Within DFT (PBEsol), MnWVTi(110) surface (F-43m) (4.2 Å thick) is found to have a computed E_gap of 0.00 eV.
Within N12, Mn substituting for Co (next to 9 Co and 3 Cu) in Co3Ni2Cu3 (R3m) (8.33% Mn) is found to have a D(E) averaged from about 0.4 eV below to about 0.4 eV above EF of 1.076 states/eV per atom, a spin polarization near the Fermi level of -35.29 %, a total magnetization of the cell of 20.03 Bohr magnetons and a highest spin moment of any atom of 2.580 Bohr magnetons.